Computed values

Heusler CrNi2Al
functional: LDA (VWN)
density of states within about 0.2 eV of the Fermi level: 0.969 states/eV per atom
mean Fermi velocity: 2.112 10⁵ m/s
spin polarisation near the Fermi level: 13.58 %
largest spin moment on one atom: 2.315 μB